We ran HSE06 on r²SCAN geometries on an O atom (neighbours Ga at 1.87 Å (which has 4 O), Ga at 1.92 Å (5 O), In at 2.09 Å (5 O); 2.91 Å from the defect) at an O vacancy (charge 0; the missing O was bonded to 2 In and 1 Ga; nearest metals In at 1.4 Å, Ga at 1.7 Å, In at 2.2 Å, Ga at 3.7 Å and Ga at 3.7 Å) in a-InGaZnO4 (remark: such values missed their lab check; a learned potential made the glass) and found that its ¹⁷O quadrupole coupling C_Q (eQV_zz/h) is 4.52 MHz and its quadrupolar asymmetry is 0.20.